Computed values

Task: estimate the transition-state theory on rev-vdW-DF2//r²SCAN+rVV10 (no better than guessing on published processes) result for the initial uptake of bis(cyclopentadienyl)cobalt with no inhibitor on disordered RuO2 layer on Ru(0001), with 3.8 OH per nm² (a model of ruthenium's native oxide) versus amorphous SiO2 with 4.1 OH per nm² (precursor at 10 Pa) (remark: this method missed its lab check on sticking probabilities; first steps on ideal surfaces, not a film's selectivity; one patch of a glass that a learned potential made; the slab has a lower form; this approach missed its lab check on selectivity; uptake on oxidised Ru may be too high).
Answer: log₁₀ of the uptake selectivity ratio, oxidized Ru over SiO2, at 150 °C 11.5, log₁₀ of the uptake selectivity ratio, oxidized Ru over SiO2, at 250 °C 9.1 and log₁₀ of the uptake selectivity ratio, oxidized Ru over SiO2, at 350 °C 6.8